First-principles data

Calculations on CuNiGeO4 (space group Imma) with r²SCAN+U (remark: with a gain too small to trust) yield a twist rate of the spin spiral of 354 ° per nm, a spin-spiral wavelength λ of 10 angstrom and an angle away from parallel or antiparallel alignment for the spiral's nearest rotating spins of 72 deg.